crystal	space group	case	method	elastic-constant Debye temperature T$_D$ [K]	expt.
Sc$_2$GaAlN$_4$	R3m	-	GGA-PBEsol	816.4	-
hcp Os	-	external pressure of 6 GPa	GGA-PBE	476.5	Os (P63/mmc) at ambient pressure: Debye temperature = 500 K (0 K)